{"formula": "HI adsorbed at Ru(0001) with 3.1 nm⁻² of pre-adsorbed Me-amd", "case": "1.59 nm² cell, Me-amd: N,N'-dimethylacetamidinate", "xc": "r2SCAN+rVV10//rev-vdW-DF2", "remark": "the same calculation in rev-vdW-DF2 missed its lab check on clean surfaces; an adsorbed state may be short-lived; the clean surface's cell may differ in width; it binds differently on the clean surface", "ΔE_ads relative to the clean surface (positive = weaker adsorption) [eV]": 0.54}
{"formula": "N2H4 adsorbed at Ir(111) with 2.5 nm⁻² of pre-adsorbed Me-amd", "case": "1.61 nm² cell, Me-amd: N,N'-dimethylacetamidinate", "xc": "optB88-vdW//rev-vdW-DF2", "remark": "the same calculation in rev-vdW-DF2 missed its lab check on clean surfaces; the clean surface's cell may differ in width", "ΔE_ads relative to the clean surface (positive = weaker adsorption) [eV]": 0.34}